Sn3GeO8 (Cmmm) was studied in DFT-PBEsol, where its d_max from Sn to its first coordination shell equals 2.084 Å.